KU2S2F4 (I4/mmm) by r²SCAN (remark: the magnetic order is undecided) => net magnetic moment 0.56 μB/atom
Tb2Ge2O7 (C2/m) by r²SCAN (remark: 4f levels left out) => calculated least direct gap 4.67 eV
HfFeCo (301) surface (Imma) by r²SCAN => surface energy 2.66 J/m2
Mg3CdV4F16 (Cmmm), (201) surface by r²SCAN+U (remark: may be polar) => surface energy 0.73 J/m2
Cs2ZrTi3O9 (P63/m) by r²SCAN => volume 17.8 Å³/atom
CsZnScTe3 (Cmcm) by r²SCAN => shear modulus 15 GPa, Young's modulus 36 GPa
MgBeSe2 (Pna21), (100) surface by r²SCAN => surface energy 0.46 J/m2
Ni3Zn2Si (110) surface (P4/mmm), no spin by r²SCAN => work function 4.69 eV
Tl2Zr6N5 (R-3m) by r²SCAN => volume 14.8 Å³/atom
MgAl2O4 (R-3m) by r²SCAN => net magnetic moment 0.00 μB/atom
Ta2CP (10-12) surface (P63/mmc) by r²SCAN => surface energy 2.22 J/m2
HfZrI8 (P2/c) by r²SCAN => shear modulus 4 GPa, Young's modulus 11 GPa
CsRb(SH)(SeH) (P21/m) by r²SCAN+rVV10 => formation energy -0.88 eV/atom
Hf2Zr3N4 (P-3m1), (10-13) surface by r²SCAN => surface energy 1.63 J/m2
Ba2ScWO6 (R-3m) by r²SCAN+U => volume 13.8 Å³/atom
Ni21In2P6 (Fm-3m) by r²SCAN => volume 11.5 Å³/atom
Ag15ZnGeP15N32 (I-4) by r²SCANh => density 6.30 g/cm³, energy above competing phases 123 meV/atom
Ru8PdZn7Sb8 (211) surface (Fm-3m) by r²SCAN+rVV10 => surface energy 1.72 J/m2
BaW4B4 (I-42m) by r²SCAN => formation energy -0.08 eV/atom
NH4Mo3S6·NH3 (P1) by r²SCAN+rVV10 => density 3.58 g/cm³, energy above competing phases 21 meV/atom, cohesive energy 4.10 eV/atom
ZrPb2 (P6222), (10-10) surface by r²SCAN => work function 3.79 eV
Na2NbSi4O11 (I4/m) by r²SCAN => bulk modulus 62 GPa
Ni4VW3O16 (P2) by r²SCAN => calculated band gap 0.10 eV
Al5O3N3 (P31m) by r²SCAN => formation energy -2.35 eV/atom